First-principles data

HSE06 run on SnSe2, Zr substituting for Sn in a sheet, 1 in 12 finished: electron affinity (EA) = 5.26 eV
r²SCAN+D3(BJ) run on AlNbO₄ (aluminium niobate) (Pbcn, no. 60), (010) facet, film thickness 5.6 Å finished: VBM depth below vacuum = 7.76 eV